gaseous VOCl3 by PBE0-D3(BJ) => V-O bond distance, center to ligand 1.538 Å, V-Cl bond distance, center to ligand 2.127 Å, intrinsic atomic orbital (IAO) charge of the central V atom 1.22 e, net Bader charge on the V center 2.04 e
gaseous VO(NEtMe)3 by PBE0-D3(BJ) => V-O bond distance, center to ligand 1.569 Å, V-N bond distance, center to ligand 1.847 Å, intrinsic atomic orbital (IAO) charge of the central V atom 1.32 e, net Bader charge on the V center 2.10 e
gaseous V(OH)4⁺, singlet, cation of: tetrahydroxovanadium by ωB97X-D3(BJ) => distance from central V to ligand O 1.693 Å, minimum O-V-O angle 107 °, maximum O-V-O angle 111 °
gaseous VO(NH2)⁺, doublet, cation of: amidooxovanadium by ωB97X-D3(BJ) => d(V–O) 1.524 Å, d(V–N) 1.800 Å, θ_N-V-O 113 °
second saddle point on the path by which HF and H$_3$O⁺ together cleave the V–O bond of the V$_2$O$_5$ model compound VO(OH)$_2$-OVO(OH)$_2$ in water, 3 further explicit waters, etchant at 1 mol/L, its parts already together, a path on which the metal first binds the new group; at this point: H transfer by B3LYP-D4/C-PCM => internuclear distance of the scissile V–O bond to the leaving group 2.031 Å, magnitude of the imaginary vibrational frequency 640 cm-1
gaseous VOCl⁺, doublet, cation of: chlorooxovanadium by ωB97X-D3(BJ) => d(V–O) 1.513 Å, d(V–Cl) 2.100 Å, θ_Cl-V-O 116 °